First-principles data

Crystal; System; Functional; Remark; Result
the reaction CCHCCHCH(C)O* → CCHCCCH(C)O* + H* on Ru(10-15); -; rev-vdW-DF2; not checked against measurements; reaction energy relative to isolated adsorbed species, without coadsorbate interactions 0.09 eV
bond cleavage in MoO2(NH3)Br2* yielding MoO2(NH2)Br2* and H* on the Mo/N-terminated (001) facet of β-phase Mo2N; -; RPBE//rev-vdW-DF2; this method puts whole depositions too far uphill; reaction energy relative to isolated adsorbed species, without coadsorbate interactions 0.32 eV
bilayer-stepped 4H-SiC(000-1), otherwise H-saturated; "reaction SiH2(g) → SiH2* (addition to dangling bonds; one Si atom bonds to the bare site) at a bare Si atom at a step's edge, a neighbouring Si bears H, 2.62 nm² cell"; rev-vdW-DF2//r2SCAN+rVV10; "not checked against measurements; a structure isn't fully relaxed"; reaction energy from separated reactants to product -2.50 eV
Mo(110) whose terrace holds 3.6 Br atoms per nm²; etch step *MoBr2 + *Br → MoBr3(g) (the Mo is an adatom, and takes Br from the terrace), 1.12 nm² cell; r2SCAN+rVV10; "not checked against measurements; other bonds change too"; ΔE_rxn before desorption of the products 0.41 eV
CH3C(O)2CHC(CH3)O* dissociation into CH3C(CH)O* and CH3C(O)O* on Ir(211); -; RPBE//rev-vdW-DF2; not checked against measurements; reaction energy relative to isolated adsorbed species, without coadsorbate interactions -2.16 eV
amorphous GeS2; reaction S-S + HF → S-F + H-S of one molecule with one S-S bond, at one 2.05 Å bond picked for a low transition state and as typical, with the attacked S bonded to 1 S and 1 Ge, and the leaving S to 1 S and 1 Ge at an angle of 100° to the bond; rev-vdW-DF2 on r2SCAN+rVV10 geometries; "the same calculation in r2SCAN+rVV10 missed its lab check on reaction energies; a learned potential made the glass"; reaction energy relative to the gas-phase molecule and the pristine glass (negative = exothermic) 1.21 eV
transfer of NH from adsorbed Hf(NH) to the Hf/N-terminated HfN(100) surface, leaving Hf*; -; rev-vdW-DF2; "this method puts whole depositions too far uphill; the program warned about an electronic state"; reaction energy relative to isolated adsorbed species, without coadsorbate interactions 2.16 eV
splitting of surface-bound HI into adsorbed hydrogen and iodine atoms on Al-terminated CuAl2(001) in the θ phase; -; optB88-vdW//rev-vdW-DF2; not checked against measurements; reaction energy relative to isolated adsorbed species, without coadsorbate interactions -1.53 eV
bare (001) face of tetragonal-phase SrTiO3, terminated by a TiO2 plane; etch step SF4(g) → F (on 1 Ti) + SF3 (on 1 O and 1 Ti) (SF4 breaking its S-F bond), 1.21 nm² cell; rev-vdW-DF2//r2SCAN+rVV10; not checked against measurements; reaction energy relative to the separated reactants -1.71 eV
native cobalt oxide, modelled as wurtzite CoO(0001) with 5.7 bridging OH/nm²; "reaction Ru(tmm)(CO)3 → C7H5O3Ru* + H* (by C-H scission, and then H2O leaves to the gas, taking the surface's OH with it; Ru(tmm)(CO)3 = tricarbonyl(trimethylenemethane)ruthenium), 1.40 nm² cell"; rev-vdW-DF2//r2SCAN+rVV10; "not checked against measurements; this method nearly closes the oxide's gap"; "energy of the adsorbed products relative to the separated reactants, with surface annealing -0.16 eV; overall reaction energy, separated reactants to separated products (annealed surface) 0.94 eV; ΔE_des (gaseous product) 1.10 eV"
loss of one Br atom from adsorbed Al(C2H5)2Br to the surface, forming Al(C2H5)2* and Br*, on Al-terminated Al3Ta(110); -; optB88-vdW//rev-vdW-DF2; this method puts whole depositions too far uphill; reaction energy relative to isolated adsorbed species, without coadsorbate interactions 0.39 eV
β-Si3N4(0001) terminated with 6.0 NH2 and 6.0 NH groups per nm²; reaction N-H* + MoF6 → N-MoF5* + HF (first ligand exchange), 1.50 nm² cell; HSE06-D3(BJ)//r2SCAN+rVV10 with a ωB97M-V cluster correction; "not checked against measurements; other bonds change too"; "reaction energy with both reactants and products at infinite separation -1.17 eV; reaction energy excluding product desorption (separated reactants to adsorbed products) -1.02 eV; desorption energy of the volatile product -0.15 eV"